{"compound": "rhombohedral lanthanum hafnium zirconium oxide (La4HfZr2O12)", "space_group": "R-3", "method": "PBE", "remark": "doubtful: it includes the strain energy of another functional's geometry", "energy relative to the composition-weighted average of La4Zr3O12 and La4Hf3O12 in their R-3 forms [meV per atom]": -1.493}